DFT results

compound; space group; case; method; remark; ionization potential (IP) [eV]
CuPt-ordered Ga2PAs; -; (11-20) slab, 6.0 Å thick; PBE; -; 5.19
Al2PSb; P3m1; (11-20) surface, 4.1 Å film; PBE; -; 5.60
GaAl3Sb4; R3m; (11-20) surface, 10.9 Å film; PBEsol; -; 4.77
MgAl2N2; R-3m; (11-20) slab, 9.1 Å thick; SCAN; -; 4.13
PAsO4; Pnma; sheet, 3-layer; LDA; -; 8.96
Li6TeO6; R-3; (10-11) slab, 5.0 Å thick; PBE; -; 4.73
CsAuO; Cmcm; (100) slab, 5.8 Å thick; PBE; -; 2.65
In3Se2S; Cm; sheet, 2 layers; vdW-DF2; -; 5.89
wurtzite AlP; P63mc; (11-20) slab, 13.5 Å thick; r2SCAN; -; 5.97
ZrTiN2I2; Pmm2; sheet, 1 monolayer; PBE+D3(BJ); doubtful; 5.49
Zn5S3Se2; R3m; (11-20) slab, 7.6 Å thick; PBE; -; 5.88
KAlF4; I-4m2; (100) slab, 7.3 Å thick; PBE+D3(BJ); -; 8.93